First-principles data

| crystal | space group | case | theory | relative weight of the Wigner coherence term in κ_lat at room temperature (BTE with an ML interatomic potential) [%] | 4ph share of the total scattering rate of heat-carrying phonons at room temperature (phonon BTE with an ML potential) [%] | Λ at κ_cum/κ_L = 0.5 (MLP-based phonon BTE, 300 K) [nm] | phonon thermal conductivity along a at room temperature from the BTE with MLIP force constants [W/m-K] | κ_L along b at room temperature (BTE, MLIP) [W/m-K] | c-axis lattice thermal conductivity at room temperature from the Boltzmann transport equation with a machine-learned potential [W/m-K] |
|---|---|---|---|---|---|---|---|---|---|
| Cu₃LiO₆Sn₂ | C2/m | temperature: 300 | Boltzmann equation in PET-MAD, on a structure that the potential relaxed and DFT didn't | 3.03 | 16.1 | 57.3 | 6.05 | 4.12 | 13.38 |